Computed values

r2SCAN+rVV10 run on SnAu2Ag (space group No. 25), +3.6% uniaxial deformation along [010], cell otherwise fixed finished: near-Fermi-level density of states (DOS, window half-width ≈ 0.2 eV) = 0.288 states/eV per atom
rev-vdW-DF2 run on NbTaZrN3 (space group No. 44), under uniaxial strain of +0.5% in the [100] direction finished: near-Fermi-level density of states (DOS, window half-width ≈ 0.2 eV) = 0.379 states/eV per atom